With r²SCAN, we obtain for tungsten carbide (WC) in #187 (remark: not checked against measurements) a bulk ballistic G/A along [2-1-10] (T = 300 K) of 0.264 ×10¹⁵ S/m².
Calculations on elemental silver (Ag) in #225 with PBEsol + non-self-consistent spin-orbit coupling on rescaled r²SCAN geometries (remark: not checked against measurements) yield a bulk ballistic G/A along [1-21] (T = 300 K) of 0.885 ×10¹⁵ S/m².
Calculations on IrAl in Pm-3m with r²SCAN (remark: not checked against measurements) yield a bulk ballistic G/A along [001] (T = 300 K) of 0.322 ×10¹⁵ S/m².
Calculations on tantalum mononitride (TaN) in #187 with PBEsol on rescaled r²SCAN geometries (remark: not checked against measurements) yield a bulk ballistic G/A along [0001] (T = 300 K) of 0.0320 ×10¹⁵ S/m².
Calculations on Mo3Al in #223 with RPBE on rescaled r²SCAN geometries (remark: not checked against measurements) yield a bulk ballistic G/A along [010] (T = 300 K) of 0.564 ×10¹⁵ S/m².
With r²SCAN, we obtain for titanium aluminide (TiAl) in #123 (4-atom cell indexing) (remark: not checked against measurements) a bulk ballistic G/A along [11-2] (T = 300 K) of 0.796 ×10¹⁵ S/m².
With RPBE on rescaled r²SCAN geometries, we obtain for Cu3Al in Pmmn (with the a axis shorter than b) (remark: not checked against measurements) a bulk ballistic G/A along [001] (T = 300 K) of 0.936 ×10¹⁵ S/m².
Calculations on PtAl in #198 with r²SCAN (remark: not checked against measurements) yield a bulk ballistic G/A along [1-10] (T = 300 K) of 0.196 ×10¹⁵ S/m².
With PBEsol on rescaled r²SCAN geometries, we obtain for iridium (Ir) in #225 (remark: not checked against measurements) a bulk ballistic G/A along [10-1] (T = 300 K) of 2.04 ×10¹⁵ S/m².
Calculations on RuAl in Pm-3m with RPBE on rescaled r²SCAN geometries (remark: not checked against measurements) yield a bulk ballistic G/A along [1-21] (T = 300 K) of 1.33 ×10¹⁵ S/m².
With RPBE on rescaled r²SCAN geometries, we obtain for cobalt monosilicide (CoSi) in #198 (remark: not checked against measurements) a bulk ballistic G/A along [10-1] (T = 300 K) of 0.0755 ×10¹⁵ S/m².
With PBEsol + non-self-consistent spin-orbit coupling on rescaled r²SCAN geometries, we obtain for gold (Au) in #225 (remark: not checked against measurements) a bulk ballistic G/A along [011] (T = 300 K) of 0.917 ×10¹⁵ S/m².
With r²SCAN, we obtain for copper (Cu) in #225 (remark: not checked against measurements) a bulk ballistic G/A along [011] (T = 300 K) of 1.17 ×10¹⁵ S/m².
Calculations on niobium metal (Nb) in #229 with RPBE on rescaled r²SCAN geometries (remark: not checked against measurements) yield a bulk ballistic G/A along [001] (T = 300 K) of 1.89 ×10¹⁵ S/m².
Calculations on titanium mononitride (TiN) in #225 with RPBE on rescaled r²SCAN geometries (remark: not checked against measurements) yield a bulk ballistic G/A along [001] (T = 300 K) of 1.10 ×10¹⁵ S/m².
Calculations on Ta in Im-3m with RPBE on rescaled r²SCAN geometries (remark: not checked against measurements) yield a bulk ballistic G/A along [011] (T = 300 K) of 1.68 ×10¹⁵ S/m².
With PBEsol + non-self-consistent spin-orbit coupling on rescaled r²SCAN geometries, we obtain for tungsten disilicide (WSi2) in #139 (remark: not checked against measurements) a bulk ballistic G/A along [1-10] (T = 300 K) of 0.132 ×10¹⁵ S/m².
With RPBE on rescaled r²SCAN geometries, we obtain for rhodium aluminide (RhAl) in #221 (remark: not checked against measurements) a bulk ballistic G/A along [110] (T = 300 K) of 0.420 ×10¹⁵ S/m².
With PBEsol + non-self-consistent spin-orbit coupling on rescaled r²SCAN geometries, we obtain for trimolybdenum silicide (Mo3Si) in #223 (remark: not checked against measurements) a bulk ballistic G/A along [1-10] (T = 300 K) of 0.763 ×10¹⁵ S/m².
Calculations on scandium trialuminide (Al3Sc) in #221 with RPBE on rescaled r²SCAN geometries (remark: not checked against measurements) yield a bulk ballistic G/A along [10-1] (T = 300 K) of 0.562 ×10¹⁵ S/m².
With PBEsol on rescaled r²SCAN geometries, we obtain for tungsten (W) in #229 (remark: not checked against measurements) a bulk ballistic G/A along [011] (T = 300 K) of 0.907 ×10¹⁵ S/m².
Calculations on NbP in I41md with r²SCAN (remark: not checked against measurements) yield a bulk ballistic G/A along [010] (T = 300 K) of 0.0603 ×10¹⁵ S/m².
Calculations on cobalt aluminide (CoAl) in #221 with r²SCAN on rescaled PBEsol geometries (remark: not checked against measurements) yield a bulk ballistic G/A along [010] (T = 300 K) of 0.416 ×10¹⁵ S/m².
Calculations on Co in P63/mmc with GGA-PBEsol (remark: not checked against measurements) yield a bulk ballistic G/A along [1-100] (T = 300 K) of 1.09 ×10¹⁵ S/m².
Calculations on vanadium disilicide (VSi2) in #180 with r²SCAN (remark: not checked against measurements) yield a bulk ballistic G/A along [0001] (T = 300 K) of 0.403 ×10¹⁵ S/m².
Calculations on palladium silicide (Pd2Si) in #189 with RPBE on rescaled r²SCAN geometries (remark: not checked against measurements) yield a bulk ballistic G/A along [0001] (T = 300 K) of 0.475 ×10¹⁵ S/m².
Calculations on molybdenum phosphide (MoP) in #187 with RPBE on rescaled r²SCAN geometries (remark: not checked against measurements) yield a bulk ballistic G/A along [2-1-10] (T = 300 K) of 0.604 ×10¹⁵ S/m².
With PBEsol on rescaled r²SCAN geometries, we obtain for molybdenum (Mo) in #229 (remark: not checked against measurements) a bulk ballistic G/A along [10-1] (T = 300 K) of 1.23 ×10¹⁵ S/m².
With r²SCAN, we obtain for RuSi in Pm-3m (remark: not checked against measurements) a bulk ballistic G/A along [010] (T = 300 K) of 0.433 ×10¹⁵ S/m².
With r²SCAN, we obtain for Ru in P63/mmc (remark: not checked against measurements) a bulk ballistic G/A along [1-100] (T = 300 K) of 1.41 ×10¹⁵ S/m².
With r²SCAN, we obtain for NiSi2 in Fm-3m (remark: not checked against measurements) a bulk ballistic G/A along [100] (T = 300 K) of 0.522 ×10¹⁵ S/m².
Calculations on Ru2Si in #62 with PBEsol on rescaled r²SCAN geometries (remark: not checked against measurements) yield a bulk ballistic G/A along [001] (T = 300 K) of 0.547 ×10¹⁵ S/m².